DFT results

Task: estimate the OFR2 result for a Nb substitutional on Te (Nb_Te) in Fr₄TeO₅ [I4] (sublattice concentration 1/4).
Answer: cell spin magnetic moment 1 μ_B